Calculated properties

* NbS₃SeW (space group P2₁/m), sheet, 1-layer slab: r²SCAN+rVV10+SOC density of states within about 0.2 eV of the Fermi energy 0.403 states/eV per atom
* AlGe₂LaTi(1 0 0) surface (space group I4̄m2), 8.1 Å thick: DFT-r2SCAN density of states within about 0.2 eV of the Fermi energy 0.731 states/eV per atom
* CoFeSi (space group P6̄2m): DFT-HSE06 density of states within about 0.2 eV of the Fermi energy 0.199 states/eV per atom, spin polarization around the Fermi energy -26.88 %, largest atomic spin magnetic moment 2.750 μB
* LaIrAl (space group Pnma), (010) surface, 4.2 Å film: optPBE-vdW density of states within about 0.2 eV of the Fermi energy 0.724 states/eV per atom